| Compound | System | Functional | Remark | Result |
|---|---|---|---|---|
| reaction Ir(C2H4)(Cp)* → Ir(C2H4)* + (Cp)* on Ir(100) | - | optB88-vdW//rev-vdW-DF2 | this method puts whole depositions too far uphill; an adsorbate's ring lies on the surface, and has nearly left its metal | reaction energy (each species adsorbed separately) -0.72 eV |
| the reaction HI* → H* + I* on Al/Ni-terminated NiAl(110) precovered with 7.5 I per nm² | 0.94 nm² cell | RPBE//rev-vdW-DF2 | not checked against measurements; the layer rearranges into a higher form than its reference, and a lower one may exist | reaction energy (each species adsorbed separately) 0.34 eV |
| Si22C22O33H66 model of organosilicate glass (SiCOH) with a methyl-to-silicon ratio of 1 | reaction Si-CH3 + H2S → Si-SH + CH4 of one molecule with one Si-CH3 bond, mean over 3 typical bonds | r²SCAN+rVV10 | this method missed its lab check on reaction energies; the glass is a bond-switching model | reaction energy (from the free gas and the empty glass, with the by-product removed to the gas, negative if favourable) -0.68 eV |
| surface reaction cyclo[C(CH3)CH2CH2CHCH]* → MeCpH* + H* over the (100) facet of Rh | MeCpH: 1-methylcyclopentadiene | RPBE//rev-vdW-DF2 | not checked against measurements | reaction energy (each species adsorbed separately) -0.30 eV |
| reaction NH3* + I* → NH2* + HI* on Ni/Si-terminated NiSi(010) (axes b < a < c) | - | rev-vdW-DF2 | not checked against measurements | reaction energy (each species adsorbed separately) 1.29 eV |
| the reaction cyclo[CH(SiI3)CHCHCHCH]* → (Cp)* + SiI3* on Si/Ti-terminated C54-TiSi2(131) (axes a < b < c) | - | optB88-vdW//rev-vdW-DF2 | not checked against measurements | reaction energy (each species adsorbed separately) -2.44 eV |
| the reaction SiI3N(CH3)2* → N(CH3)2* + SiI3* on Si-terminated HfSi(210) (axes b < c < a) | - | optB88-vdW//rev-vdW-DF2 | not checked against measurements; an adsorbate has partly split | reaction energy (each species adsorbed separately) -0.65 eV |
| reaction Al(acac)I2* → Al(acac)I* + I* on Al-terminated Ni2Al3(10-11) | acac: acetylacetonate | r²SCAN+rVV10//rev-vdW-DF2 | this method puts whole depositions too far uphill | reaction energy (each species adsorbed separately) -0.64 eV |